r²SCAN gives Te2SO4F6 (space group P212121) an enthalpy of formation of -1.82 eV/atom.

r²SCAN predicts that Ti2NbB4 (space group Immm) has an enthalpy of formation of -0.95 eV/atom.

r2SCAN+rVV10 predicts that NbWSe4 (space group P-6m2) has an enthalpy of formation of -0.79 eV/atom.

r2SCAN+rVV10 predicts that Rb6InAs3 (space group P21/m) has an enthalpy of formation of -0.56 eV/atom.

r²SCAN predicts that Ta2Nb4W (space group P-1) has an enthalpy of formation of -0.01 eV/atom.

r²SCAN predicts that CaLu2O4 (space group Cmcm) has an enthalpy of formation of -3.63 eV/atom.

r²SCAN predicts that Ca3Rh8B6 (space group Fmmm) has an enthalpy of formation of -0.70 eV/atom.

r2SCAN+rVV10 predicts that Rb3AuPo (space group P63/m) has an enthalpy of formation of -0.73 eV/atom.